PBEsol+DMFT at 600 K, paramagnetic predicts that chromium orthoborate (R-3c) (double counting: following, kelvin: 600) has a gap of the paramagnet by DMFT of 3.0 eV, a paramagnet's largest lasting local moment along one axis by DMFT of 3.0 μB and a largest instantaneous local moment along one axis by DMFT of 3.10 μB.
r²SCAN predicts that BSiTi4 (P4/nbm) has a formation energy of -0.56 eV/atom.
r2SCAN+rVV10 gives SSe3Th2 (P21) a volume of 28.4 Å³/atom.
PBEsol+DMFT at 600 K predicts that Ca3Cu2F2O4 (I4/mmm) (double counting: following, kelvin: 600) has a magnetic ions' share of the states at the poorer edge of the gap by DMFT, taken as 0 if there is no gap or a wide band sets it of 0.0 %.